Cr5V3 (P4/mmm, tetragonal); MACE-MPA-0 (machine-learned potential); volume per atom 12.3 Å3/atom
Nb2S3Te, freestanding sheet, -1.6% uniaxial strain along the shortest lattice vector; r²SCAN; in-plane strain perpendicular to the loading direction 0.489 %